Computed values

| compound | symmetry | method | result |
|---|---|---|---|
| Ag2BaSeSnTe3 | No. 1 | r2SCAN+rVV10 | per-atom electron population of the occupied Sn(5p) states 2.2; per-atom electron population of the occupied Te(5s) states 1.8; occupied Te 5s band centre relative to the VBM -11.35 eV; per-atom electron population of the occupied Te(5p) states 4.7; occupied Te 5p band centre relative to the VBM -2.73 eV; per-atom electron population of the occupied Se(4p) states 4.8 |
| Ag4Al7Ba3 | No. 12 | DFT-r2SCAN | bare intraband plasma frequency ħω_p 3.05 eV; lowest principal unscreened plasma frequency 2.12 eV; lowest-energy plasmon 10.60 eV; plasmonic FOM (−Re ε/Im ε) at 633 nm 0.14; total solar absorptance of an opaque surface 39 %; light transmittance τ_v of a 10 nm layer 24 % |
| B2Ru2Si | No. 139 | DFT-r2SCAN | absorptive part of the interband relative permittivity at 0.5 eV 13; absorptive part of the interband relative permittivity at 0.75 eV 15; absorptive part of the interband relative permittivity at 1 eV 14; absorptive part of the interband relative permittivity at 1.25 eV 11; absorptive part of the interband relative permittivity at 1.5 eV 9.5; absorptive part of the interband relative permittivity at 2 eV 9.1 |
| Ba4Bi3O12Sb | No. 12 | DFT-r2SCAN | mean Bader atomic volume of barium 23.6 Å^3; mean Bader atomic volume of bismuth 15.1 Å^3; mean Bader atomic volume of antimony 9.1 Å^3; mean Bader atomic volume of oxygen 14.5 Å^3 |